Simulation summary

r²SCAN gives a Sr$_2$Rh$_4$Sn$_3$Sb(001) slab (P$\bar{4}$m2, #115) (top layer Rh, then SnSb) a vacuum work function of 4.42 eV.